DFT results

* initially clean Cu(111) after adsorption of 18.2 F atoms per nm², 0.66 nm² cell: r²SCAN+rVV10 (remark: a rebuilt layer, which a real surface needn't reach) number of back bonds broken in the simulation cell 24
* monoclinic ZrO₂ with 3.0 S-for-O substitutions per nm² on its originally clean (1̄11) facet, 1.33 nm² cell: r²SCAN+rVV10 number of back bonds broken in the simulation cell 0.0
* initially bare α-quartz SiO2(0001), closed by siloxane bridges, after replacing 3.5 O per nm² by 2 F each, 1.44 nm² cell: r²SCAN+rVV10 (remark: a rebuilt layer, which a real surface needn't reach) number of back bonds broken in the simulation cell 14
* Ge(100)-p(2×2) + 0.8 HBr/nm², adsorbed on the bare buckled-dimer surface, 1.28 nm² cell: r²SCAN+rVV10 number of back bonds broken in the simulation cell 0.0
* β-Si₃N₄(0001) slab first terminated by 6.0 F and 6.0 NH per nm², now with 3 additional F in place of each of 0.7 N per nm², 1.50 nm² cell: r²SCAN+rVV10 (remark: a rebuilt layer, which a real surface needn't reach) number of back bonds broken in the simulation cell 1
* rearranged form of bare β-Ga2O3(010), after replacing 2.9 O per nm² by S, 1.37 nm² cell: r²SCAN+rVV10 number of back bonds broken in the simulation cell 0.0
* single-layer MoS₂ after substitution of 1.4 S/nm² by F, 1.40 nm² cell: r²SCAN+rVV10 number of back bonds broken in the simulation cell 0.0
* clean RuAl(110) surface after uptake of 8.0 Br atoms/nm², 1.00 nm² cell: r²SCAN+rVV10 (remark: r2SCAN+rVV10's magnetism here may be an artefact) number of back bonds broken in the simulation cell 0.0
* initially bare amorphous InGaZnO4, after adsorbing 5.2 H per nm², 1.16 nm² cell: r²SCAN+rVV10 (remark: a rebuilt layer, which a real surface needn't reach; one patch of a glass that a learned potential made) number of back bonds broken in the simulation cell 7
* Si₀.₅Ge₀.₅(100)-2×1 with one Cl per dimer atom, post-replacement of 1.6 Cl/nm² with F, 1.23 nm² cell: r²SCAN+rVV10 (remark: one random arrangement of the alloy) number of back bonds broken in the simulation cell 0.0
* OH/H₂O-terminated GaN(0001) (3:1, one ligand on every top Ga) after OH-to-Br exchange at 5.7 sites/nm², 1.05 nm² cell: r²SCAN+rVV10 (remark: a rebuilt layer, which a real surface needn't reach; the polar slab has an unscreened field; the starting surface has a lower form) number of back bonds broken in the simulation cell 3
* clean NiAl(110) surface after uptake of 13.0 I atoms/nm², 0.92 nm² cell: r²SCAN+rVV10 (remark: a rebuilt layer, which a real surface needn't reach) number of back bonds broken in the simulation cell 20
* originally adsorbate-free diamond(100) with rows of non-buckled dimers in 2×1 order, with 7.9 H nm⁻² added by adsorption, 1.01 nm² cell: r²SCAN+rVV10 (remark: r2SCAN+rVV10's magnetism here may be an artefact) number of back bonds broken in the simulation cell 0.0
* initially unpassivated, dimerized silicon (100) in the buckled p(2×2) structure, after adsorbing 5.1 fluorine atoms per nm², 1.18 nm² cell: r²SCAN+rVV10 number of back bonds broken in the simulation cell 0.0
* hydroxylated wurtzite ZnO(0001) with 5.6 bridging OH per nm², in which 1.8 OH per nm² have been swapped for Cl, 1.08 nm² cell: r²SCAN+rVV10 (remark: a rebuilt layer, which a real surface needn't reach; the polar slab has an unscreened field) number of back bonds broken in the simulation cell 2
* OH-covered bixbyite-type In₂O₃(111) with 3.4 nm⁻² bridge-bonded OH, after one-for-one F-for-OH exchange of 2.3 OH nm⁻², 1.78 nm² cell: r²SCAN+rVV10 number of back bonds broken in the simulation cell 0.0